DFT results

With r2SCAN+rVV10, we obtain for the reaction Pt(MeCp)Me3 → Pt(MeCp)Me2* + Me* (dissociative adsorption) on clean copper (111) surface (0.88 nm² cell) (remark: crowded by its periodic images) a transition-state interatomic distance of the Pt–C bond broken in the reaction of 2.43 angstrom and a lower limit of the transition-state imaginary frequency of 147 cm⁻¹.
With r2SCAN+rVV10, we obtain for the reaction Pt(MeCp)Me3 → Pt(MeCp)Me2* + Me* (dissociative adsorption) on clean platinum (111) surface (1.07 nm² cell) (remark: crowded by its periodic images; its electronic state is in doubt) a transition-state interatomic distance of the Pt–C bond broken in the reaction of 2.27 angstrom and a lower limit of the transition-state imaginary frequency of 211 cm⁻¹.